Calculations on HfSnO4(110) in I41md, No. 109 (7.2 Å film) with HSE06@PBE yield a calculated smallest direct gap of 4.002 eV.

With optB88-vdW, we obtain for Sb on the Te site (Sb_Te) (site 2 of 6) in HfZrSeTe3 in P3m1, No. 156 (1 in 18) (remark: doubtful: it includes the strain energy of another functional's geometry) a substitution energy of 1.5 eV.

Calculations on Al2B2PN3 in P3m1, No. 156 with PET-OMat-S (machine-learned potential) (remark: doubtful: the cell and its end members may not have kept one structure) yield an energy of mixing from AlBN2 and AlBP2 in the P3m1 structure of -8.921 meV/atom.

Calculations on RuIrGaAl(110) in P4mm, No. 99 (4.2 Å film) with DFT (PBEsol) yield a mean distance to the nearest neighbour of 2.543 Å, a distance between the film's outermost nuclei of 2.688 Å and a shortest distance between two atoms of 2.530 Å.